Computed values

Zr4CN3 (space group #221) / PBEsol / average DOS within approximately ±0.2 eV of the Fermi level: 0.298 states/eV per atom